Computed values

PET-MAD-S 1.6 (machine-learned potential) predicts that Ta3WNbC5 (Imm2) has a formation energy of -0.5 eV/atom. DFT (PBEsol) gives rhombohedral iron aluminum oxide FeAlO₃ (R32) a formation energy of -2.1 eV/atom. DFT (r2SCAN) predicts that trigonal Al₂NP (P3m1) has a lowest optical phonon at the zone centre (negative if imaginary) of 158.1 cm⁻¹. DFT (PBE) predicts that rhombohedral ordered In₀.₂₅Ga₀.₂₅Sc₀.₅N (R3m) (ε_biax = -1.5% in the (0001) plane) has a hole mass (harmonic mean over directions) of 0.551 m_e, an energy relative to the unstrained cell of 5.854 meV/atom and a mean in-plane stress, positive in tension of -4.318 GPa. DFT (PBEsol) gives Na2Mg5Sn3 (I4/mmm) a lattice constant a of 4.657 Å, a lattice constant c of 23.49 Å, a density of 3.413 g/cm³, a mean distance to the nearest neighbour of 2.990 Å, a shortest distance from Mg to its first shell of neighbours of 2.871 Å and a longest distance from Mg to its first shell of neighbours of 3.564 Å. DFT (PBEsol) gives monoclinic GeSiN₂O (Cc) (under uniaxial strain of -2% in the [010] direction) a lowest optical phonon at the zone centre (negative if imaginary) of 166.0 cm⁻¹, a mean electronic relative permittivity of 3.734 and a long-wavelength refractive index (mean over directions) of 1.932. AM05 predicts that L12 Ni₃Ge (remark: without LO-TO splitting) has a highest zone-center phonon of 302 cm-1. DFT (PBE) gives monoclinic hafnium tantalum carbide HfTa₂C₃ (C2/m) (under uniaxial strain of -1.5% in the [010] direction) a volume of 12 Å³/atom.